{"compound": "Al(N(CH3)2)Cl* → AlCl* + N(CH3)2* on the Al/Ru-terminated RuAl(110) surface", "method": "rev-vdW-DF2", "Al-N distance in the transition state (breaking bond) [Å]": 2.30, "magnitude of the transition state's imaginary frequency (rigid slab) [cm-1]": 118, "net Bader charge on the adsorbate in the transition state [e]": 0.32, "zero-point correction to the forward barrier [eV]": -0.05}